[r2SCAN] orthorhombic CdTl2Se2 (Pbam): theoretical density = 7.332 g cm⁻³, mean nearest-neighbor separation = 2.727 Å, unit-cell edge length b = 11.73 Å, lattice parameter c = 4.168 Å, mean interatomic distance between cadmium and its 2 nearest neighbouring atoms = 2.477 Å
[TM] monoclinic AlAgSr2 (P2_1/m) (remark: doubtful: it includes the strain energy of another functional's geometry): ΔHf = -0.11 eV per atom
[r2SCAN] tetragonal SnSc3O (P4/mbm), (100) face, 12.3 Å thick film: E_surf = 1.30 J m-2
[PBEsol] tetragonal Al2Rh2Ca (P4/nmm), neutral vacancy on the rhodium sublattice (5-fold site), 30-atom supercell: electronic density of states near the Fermi level (within about 0.4 eV) = 0.401 states/eV per atom
[PBEsol] orthorhombic Mo3Ti2Si3 (Ibam): electronic density of states near the Fermi level (within about 0.4 eV) = 0.633 states/eV per atom, Voigt–Reuss–Hill shear modulus = 119.4 GPa, aggregate Young's modulus Y (VRH) = 302.0 GPa, Hill-averaged Poisson ratio = 0.265, longitudinal wave velocity of the polycrystalline aggregate = 7.407 km/s, polycrystalline transverse sound velocity = 4.189 km/s
[PET-MAD-S 1.6 (machine-learned potential)] hexagonal Rh3W (P6_3/mmc), zirconium atom occupying a tungsten lattice site, site fraction 1/6: substitutional energy = -2.09 eV
[HSE06] Si-I, (311) face, slab thickness 16.4 Å, H-passivated: electron affinity χ = 3.66 eV
[PBEsol] orthorhombic ZnCd2SSe2 (Cmc2_1), (110) face, 12.4 Å thick film: E_surf = 0.75 J m-2
[MGGAC] trigonal In3Sb2 (P-3m1), (10-10) face, 12.7 Å thick film: electron work function = 4.46 eV
[PBEsol] Mn3FeSi4 (R3), neutral Fe vacancy, 32-atom cell: electronic density of states near the Fermi level (within about 0.4 eV) = 0.817 states/eV per atom, spin polarization near the Fermi level = -17.76 %, total spin moment per cell = 10.88 μ_B, maximum local spin moment = 0.936 μ_B
[PBEsol] trigonal Ru2MgCaO6 (P312) (remark: not the ground state): theoretical density = 5.023 g cm⁻³, mean nearest-neighbor separation = 2.027 Å, a = 5.235 Å, lattice parameter c = 5.050 Å, mean interatomic distance between calcium and its 6 nearest neighbouring atoms = 2.324 Å, mean interatomic distance between magnesium and its 6 nearest neighbouring atoms = 2.169 Å
[LDA] Al3Ni2CoZr3, (10-10)-cut slab, film thickness ~12 Å, plane indexed on the ordered lattice: electronic density of states near the Fermi level (within about 0.2 eV) = 0.843 states/eV per atom
[PBEsol] PdF4, (100)-cut slab, ca. 12 Å thick: ionization potential = 8.64 eV
[MS-B86bl] monoclinic CuSbS2 (C2/c), (001) face, 5.3 Å thick film: electron affinity χ = 4.22 eV; vs expt.: CuSbS2 (Pnma): electron affinity 3.43 eV (XPS)
[HSE06] YRu2Zn2C (P4/mmm), neutral Zn interstitial, 24-atom cell, from the pure elements (remark: doubtful: it includes the strain energy of another functional's geometry): defect formation energy = 2.71 eV
[PET-OMat-S (machine-learned potential)] Pd2Cu3Ga8 (Cmmm) (remark: doubtful: it relaxed to a cell whose proportions differ from the given one's by over 8%): minimum optical phonon frequency ω_min at the Γ point (imaginary modes negative) = 35.96 cm-1
[OFR2] monoclinic VLaO4 (P2_1/c) (remark: doubtful: it includes the strain energy of another functional's geometry): ΔHf = -3.15 eV per atom
[RPA@r²SCAN] Ba2SrBi2 (P-3m1) (remark: doubtful: it includes the strain energy of another functional's geometry): excess enthalpy over a mechanical mixture of P-3m1 Sr3Bi2 and P-3m1 Ba3Bi2 = 25.97 meV per atom
[HSE12s] trigonal Ga3PtSr3Ge2 (P31m), neutral vacancy on the germanium sublattice, 27-atom supercell: electronic density of states near the Fermi level (within about 0.4 eV) = 0.312 states/eV per atom
[LDA] face-centered cubic Rh, substitutional ruthenium, site fraction 1/27: electronic density of states near the Fermi level (within about 0.4 eV) = 1.352 states/eV per atom
[r2SCAN] tetragonal W2AgLaO8 (I-4): ΔHf = -2.47 eV per atom
[r2SCAN] orthorhombic Na2RbH3 (Immm), neutral hydrogen interstitial, 30-atom supercell: total spin moment per cell = 1 μ_B, maximum local spin moment = 0.050 μ_B
[BEEF-vdW] monoclinic Pd3Ni5B4 (Cm): ΔHf = -0.13 eV per atom
[PBEsol] monoclinic Hf5C4N (C2/m), zirconium atom occupying a hafnium lattice site (site 1 of 3), site fraction 1/15: electronic density of states near the Fermi level (within about 0.4 eV) = 0.163 states/eV per atom
[PET-OMat-S (machine-learned potential)] Hg2CuTi-type CoMn2Ge, zinc atom occupying a manganese lattice site (next to 4 Ge and 4 Mn), site fraction 1/16: substitutional energy = 1.04 eV
[HSE06] tetragonal SnZnPdIr (I-4m2), (100) face, 8.3 Å thick film (remark: doubtful: it includes the strain energy of another functional's geometry): E_surf = 1.25 J m-2
[OFR2] tetragonal Al5Ti4 (I4/mmm), (110) face, 18.3 Å thick film: computed band gap = 0.00 eV
[LDA] Na2TiF6 (P-31m), O substituting for F, 1 in 18: total spin moment per cell = 1 μ_B, maximum local spin moment = 0.518 μ_B
[PBEsol] rhombohedral NbLaBa2O6 (R-3), neutral niobium on the barium site, 30-atom supercell, elemental reference states: defect formation energy = 4.24 eV
[vdW-DF3-opt2] orthorhombic Hg2Cd3Te5 (Imm2), (100) face, 9.2 Å thick film (remark: doubtful: it includes the strain energy of another functional's geometry): E_surf = 0.29 J m-2
[PBEsol] triclinic Ga2InBNP3 (P1): volume per atom = 16.4 Å³/atom
[mBEEF] tetragonal SnCa4P (P4/mmm), (101) face, 16.4 Å thick film: electronic density of states near the Fermi level (within about 0.2 eV) = 0.356 states/eV per atom